DFT results

Crystal	Symmetry	Case	Theory	Calculated band gap [eV]	measured
Si<sub>7</sub>C<sub>5</sub>Ge<sub>2</sub>	No. 160	-	rVV10	0.0	-
SrPdPO<sub>6</sub>	No. 149	-	DFT-PBEsol	0.0	-
orthorhombic perovskite CaZrO<sub>3</sub>	-	external pressure of 8 GPa	DFT-HSE06	5.8	-
beta-BeO	-	uniaxial strain ε = -3% along [100]	DFT-HSE06	9.3	unstrained BeO (P63mc): band gap 10.4 eV